Simulation summary

PBEsol run on H-terminated Si(110) (apart from the reaction site), band of the Si-H stretch of SiH bonded to three Si (2 modes per cell) at the reacting site after the step SiH2Cl2(g) → SiH2Cl* + Cl* (at two bonded surface atoms (bare Si and bare Si)), lateral cell size 1.3 nm² (remark: not checked against measurements; the product may have lower forms) finished: IR intensity per cell with the field normal to the surface = 8.6 km/mol